Computed values

- TiNbSi4 (space group F222), (110) surface, 8.3 Å film: PBEsol density of states within about 0.2 eV of the Fermi level 0.476 states/eV per atom
- alpha-bismuth, (112̄0)-oriented surface, 9.2 Å slab: r²SCAN (remark: doubtful) density of states within about 0.2 eV of the Fermi level 0.197 states/eV per atom
- AgCu₂AuSn₂ (space group #107), (100)-oriented surface, 8.4 Å slab: PBE (remark: doubtful) density of states within about 0.2 eV of the Fermi level 0.405 states/eV per atom
- WMoSi₄ (space group #123), (110)-oriented surface, 4.5 Å slab: PBEsol density of states within about 0.2 eV of the Fermi level 0.707 states/eV per atom
- B2 nickel monoaluminide (space group #221), (110)-oriented surface, 8.1 Å slab: PBE density of states within about 0.2 eV of the Fermi level 0.509 states/eV per atom
- Ca3Sr (space group Pm-3m), (111) surface, 12.9 Å film: LDA (remark: doubtful) density of states within about 0.2 eV of the Fermi level 1.261 states/eV per atom
- Ba (barium metal) (space group #225), (111)-oriented surface, 7.1 Å slab: LDA density of states within about 0.2 eV of the Fermi level 1.905 states/eV per atom
- Cu2ZrP2 (space group P-3m1), (0001) surface, 18.2 Å film: WC density of states within about 0.2 eV of the Fermi level 0.166 states/eV per atom
- LiAg (space group #166), (101̄0)-oriented surface, 5.9 Å slab: PBE density of states within about 0.2 eV of the Fermi level 0.384 states/eV per atom
- BiPd (space group P63/mmc): PBEsol density of states within about 0.2 eV of the Fermi level 0.478 states/eV per atom, mean Fermi velocity 8.557 10⁵ m/s
- CoB (cobalt monoboride) (space group #62), (100)-oriented surface, 7.6 Å slab: PBE density of states within about 0.2 eV of the Fermi level 0.683 states/eV per atom
- AlCu (space group P-6m2), (11-20) surface, 8.3 Å film: PBEsol density of states within about 0.2 eV of the Fermi level 0.365 states/eV per atom